Simulation summary

[B3LYP-D4/C-PCM with 12 explicit outer waters] [Zn(C7H4O3)(H2O)4]⁰(aq), octahedral, singlet, ligand bound by 1 carboxyl O and 1 phenolic O; ligand, in any protonation state: salicylate (remark: a structure keeps a stray imaginary mode): ⟨r(Zn–O_phenolic)⟩ = 2.048 Å, avg. d(Zn–O_carboxyl) = 2.066 Å, d_avg(Zn–OH₂) = 2.178 Å, number of solute–H···OH₂ hydrogen bonds to the outer waters = 8, number of H-bonds accepted by the solute from the outer waters = 7